rhombohedral BN, nanosheet, 3 layers by rSCAN (remark: doubtful) → EA 1.2 eV; vs lab value: BN (cubic, F-43m): electron affinity = -0.3 eV
Zr2N2ClBr, Zr-site Bi (Bi_Zr) (site 1 of 2) in a sheet, 1 in 8 by HSEsol (remark: doubtful) → EA 6.7 eV
Ta3Nb2 (space group C2/m) by LDA → minimum atomic pair distance r_min 2.776 Å
ZnCdHg10Te12 (space group P1) by PBEsol+D3 (remark: doubtful: it includes the strain energy of another functional's geometry) → ΔE_f -0.1 eV per atom
GaAlAsSb (space group R3m), neutral Al vacancy, 28-atom cell by PBE (remark: doubtful) → net spin magnetic moment per cell 0.186 Bohr magnetons, largest atomic spin magnetic moment 0.015 Bohr magnetons
cubic perovskite RbCdF3, neutral F vacancy (V_F), 40-atom cell by r²SCAN → average outward displacement of the defect's nearest neighbors -0.152 Å, maximum displacement of a host atom from its unrelaxed position 0.152 Å
In2AlAs2Sb (space group Imm2), (100) slab, 4.4 Å film by HSE06+D3(BJ) → IP 5.5 eV
TaW (space group Cmmm), neutral Ta-on-W antisite, 32-atom cell, W-rich by MACE-MPA-0 (machine-learned potential) → formation energy 0.2 eV
Li2Mg3As2S (space group P4/mmm), S-site I (I_S), 1 in 4 by PBE → mean density of states in a window of roughly ±0.4 eV centred on E_F 0.161 states/eV per atom
Cd2SeTe (space group P3m1), (11-20) slab, 4.5 Å film by PBE → specific surface energy 0.2 J/m2
CrSi (space group P213), (001) surface, 4.5 Å film by PBEsol (remark: doubtful) → calculated band-gap energy 0.0 eV; vs lab value: bulk CrSi (P213): band gap = 0 eV (metallic, no gap)
Fe2CoNi (space group Cmcm) by EAM (force field) (remark: doubtful: it relaxed to a cell whose proportions differ from the given one's by over 8%) → lowest zone-centre optic mode frequency (negative when imaginary) 73.08 cm-1